Simulation summary

| formula | symmetry | system | method | remark | result | experimental value |
|---|---|---|---|---|---|---|
| CaLaPt4 | Immm | - | PBEsol | without LO-TO splitting | highest phonon wavenumber at q = 0 (without LO–TO splitting) 199 1/cm | - |
| monoclinic InAl2GaBAs5 | No. 8 | (001) biaxial strain, ε∥ = +3%, ε⊥ = 0 | revPBE0 | - | calculated minimum direct band gap 1.945 eV | - |
| tetragonal Sc2CoPd | No. 123 | - | HISS | - | calculated VBM–CBM gap 0.00 eV | - |
| tetragonal Ga6AlSb7 | No. 119 | - | PBEsol | - | elastic constant C33 81.00 GPa; elastic constant C44 38.91 GPa; Hill-averaged Poisson ratio 0.251; calculated Vickers hardness (empirical relation) 4.685 GPa; longitudinal wave speed cL in a polycrystal 4.165 km s⁻¹; transverse wave speed cT in a polycrystalline solid 2.402 km s⁻¹ | - |
| rhombohedral NiY2GeO6 | No. 148 | - | r2SCAN | doubtful | hole effective mass mh* harmonically averaged over directions 1.426 m_0 | - |
| cubic Ba3InO | No. 221 | - | HSE06 | - | average volume per atom 33.5 A^3/atom | - |
| trigonal Ga3AlAsSb3 | No. 156 | under uniaxial strain of -3% in the [11-20] direction | PET-OMAD-S (machine-learned potential) | - | lowest Γ-point phonon frequency excluding acoustic modes (imaginary reported as negative) 35.83 1/cm | - |
| rock salt ZnO | No. 225 | shear strain of +1.8% between the [110] and [001] directions | rMGGAC | - | calculated VBM–CBM gap 1.69 eV | unstrained ZnO (P63mc): band gap 3.4 eV (0 K) |
| rhombohedral GaInSSe | No. 160 | lattice fixed to that of ScInSSe | PBEsol | - | electronic DOS in a window of about ±0.2 eV centered on the Fermi energy 0.131 states/eV per atom | - |
| trigonal GeSi3 | No. 156 | (0001) in-plane biaxial strain of +2.4% | Tersoff (force field) | - | strain-induced change in total energy 14.83 meV atom⁻¹; average in-plane stress (tensile positive) 4.638 GPa | - |
| rhombohedral InCuSe2 | No. 166 | lattice fixed to that of YCuSe2 | HSE06 | - | lowest Γ-point phonon frequency excluding acoustic modes (imaginary reported as negative) 64.45 1/cm | - |
| MgHfRhGa | F-43m | - | LDA | - | formation energy from the elements -0.55 eV/atom | - |
| PbHfSe3 | P-1 | - | PBEsol | doubtful: two programs disagree under PBEsol | average volume per atom 27.0 A^3/atom | - |
| Hf2RuRh | Fm-3m | - | r2SCAN | - | ρ 13.70 g cm⁻³; mean nearest-neighbor separation 2.806 Å; lattice parameter a 6.480 Å; ⟨dNN⟩ (Hf site, 8-fold coordination) 2.806 Å | - |
| Pb4SnSe2Te3 | R3m | -3% biaxial strain in the (0001) plane | HSE06 | doubtful: the gap is so narrow that the bands may be crossed or inverted | calculated VBM–CBM gap 0.11 eV | - |
| orthorhombic RuB2 | - | shear strain of +1.5% between the [001] and [100] directions | HISS | - | electronic DOS in a window of about ±0.2 eV centered on the Fermi energy 0.102 states/eV per atom; strain-induced change in total energy 0.875 meV atom⁻¹; shear stress σs 2.087 GPa | - |